First-principles data

compound  system  theory  remark  intensity-weighted band centre (harmonic) [cm^-1]  harmonic vibrational frequency upon H-to-D isotopic substitution [cm^-1]
α-cristobalite SiO2(101) with 4.9 single silanols per nm²  band of the Si-O stretch of OH bonded to Si (mixed with the bend of OH bonded to Si; motion of the slab's own bonds; 7 modes per cell) at the reacting site before the step O-H* + Si(nPr)(OMe)3 → O-Si(OMe)3* + C3H8, 1.6 nm² cell  r²SCAN+rVV10  such values missed their lab check in r2SCAN+rVV10  918  879